DFT results

crystal & space group & method & ρ$_{calc}$ [g cm⁻³] & formation energy ΔE$_{cp}$ relative to the most competing phases [meV atom⁻¹] \\
\hline
FeNbO$_{2}$F$_{4}$ & P2$_{1}$ & r²SCAN+U+rVV10 & 3.96 & 11 \\